We ran Tersoff (force field) on 4H-Ge (+2.4% equibiaxial strain in (11-20)) and found that its lowest optical phonon frequency at Γ (imaginary shown as negative) is 74.41 cm-1.

We ran HISS on SnHgAg2Se4 [I-42m, tetragonal] and found that its theoretical E_g (direct) is 0.837 eV and its hole effective mass m_h* harmonically averaged over directions is 0.218 m0.